NiTiMoO6 (P2/c) by r2SCAN+U → formation energy from the elements -2.3 eV/atom
titanium iron silicide (TiFeSi) (Pnma) by PBEsol → formation energy from the elements -0.8 eV/atom
PdIn<sub>2</sub>SiSe<sub>6</sub> (P2/c) by r2SCAN+rVV10 → formation energy from the elements -0.6 eV/atom
lanthanum copper titanium oxide (La<sub>2</sub>CuTiO<sub>6</sub>) (I-4m2) by HSE06 → formation energy from the elements -2.9 eV/atom
hafnium titanium nitride (Hf<sub>2</sub>TiN<sub>4</sub>) (Pnma) by r2SCAN+rVV10 → formation energy from the elements -1.9 eV/atom
strontium vanadium oxide (Sr<sub>2</sub>VO<sub>4</sub>) (I4/mmm) by r2SCAN+U → formation energy from the elements -3.0 eV/atom
Sc<sub>2</sub>Zr<sub>4</sub>O<sub>8</sub>Se<sub>2</sub>S (P3m1) by r2SCAN+rVV10 → formation energy from the elements -3.2 eV/atom
lanthanum indium oxide (La<sub>3</sub>InO<sub>6</sub>) (R3) by r²SCAN → formation energy from the elements -3.2 eV/atom
KSr<sub>5</sub>Ru<sub>3</sub>Ta<sub>2</sub>O<sub>18</sub> (R3) by r²SCAN → formation energy from the elements -2.5 eV/atom
zinc titanium nitride (ZnTi<sub>5</sub>N<sub>6</sub>) (C2/m) by r²SCAN → formation energy from the elements -1.6 eV/atom
NiFeHfO5 (Pc) by r2SCAN+U → formation energy from the elements -2.3 eV/atom
alpha-aluminium oxide by r²SCAN → formation energy from the elements -3.3 eV/atom; vs expt.: formation enthalpy = -399.09 kcal/mol (corundum (α), 298 K)
Sc<sub>2</sub>SiTe<sub>5</sub> (P2<sub>1</sub>/c), spin-restricted by r2SCAN+rVV10 → formation energy from the elements -0.9 eV/atom
AgSc2O2(PO4) (P21/c) by r2SCAN+rVV10 → formation energy from the elements -2.9 eV/atom
yttrium gallium oxide (YGa<sub>3</sub>O<sub>6</sub>) (Pna2<sub>1</sub>) by r²SCAN → formation energy from the elements -2.5 eV/atom
copper tungsten fluoride (CuWF<sub>8</sub>) (Pnma) by r2SCAN+rVV10 → formation energy from the elements -2.5 eV/atom